Calculated properties

ScLi₂SbS₄ (space group P2/m) / MACE-MPA-0+D3(BJ) (machine-learned potential) / volume: 18.4 Å^3/atom
Mn₂GeBr₆ (space group C2/m), selenium atom occupying a bromine lattice site (Se_Br) (next to 2 Ge and 1 Mn), substitution level 1/24 / rVV10 / net μ_spin per cell: 39 μ_B / maximum local spin moment: 4.506 μ_B
SnMnCs₂Te₄ (space group Fddd), (001) slab, 12.7 Å thin film / r²SCAN / magnetic moment per atom: 0.62 μB per atom
Al₃NiSc₃Si₂ (space group P-62m), (10-10) slab, 11.3 Å thin film / vdW-DF2 / E_vac − EF: 3.73 eV
Sn₄AgAuNi₂ (space group C2/m), neutral antisite gold on the nickel sublattice (Au_Ni), cell size N_atoms = 32 / HISS / density of states within about 0.4 eV of the Fermi energy: 0.285 states/eV per atom
ordered Ta₀.₇₅Nb₀.₂₅Cr₂ (space group P-4m2) / GGA-PBEsol / formation energy from the elements: -0.10 eV atom⁻¹
D022 niobium trialuminide, magnesium atom occupying a niobium lattice site (Mg_Nb), substitution level 1/9 / GGA-PBEsol / energy of substitution: 2.51 eV
CrTi₂CN₂ (space group Immm) / GGA-PBEsol / magnetic moment per atom: 0.33 μB per atom